Simulation summary

Compound & Space group & System & Method & Remark & Result \\
\hline
WCo4Al & P-3m1 & - & GGA-PBEsol & - & stiffness matrix element C13 163.7 GPa; stiffness matrix element C33 439.6 GPa; stiffness matrix element C44 67.37 GPa; maximum site-projected spin moment 0.599 Bohr magnetons; isotropic Poisson ratio (VRH) 0.326; longitudinal acoustic velocity (polycrystalline average) 6.048 km/s \\
Ba$_2$Pd$_6$CuP (barium palladium copper phosphide) & R$\bar{3}$m, no. 166 & Cu-site Zn (ZnCu), on 1 of 4 sublattice sites & PET-OMat-S (machine-learned potential) & - & substitution energy -0.74 eV \\
intermetallic EuHg & Pm$\bar{3}$m, no. 221 & (110)-oriented surface, 10.7 Å thick film & r²SCAN & - & total magnetic moment per atom 3.65 Bohr magnetons per atom \\
intermetallic TiIr$_2$RhAl$_4$ & R$\bar{3}$m, no. 166 & (11$\bar{2}$0)-oriented surface, 8.5 Å thick film & HISS & not the ground state & density of states N(E) averaged over approximately E$_F$ ± 0.2 eV 0.314 states/eV per atom; spin polarization P close to the Fermi level -12.24 % \\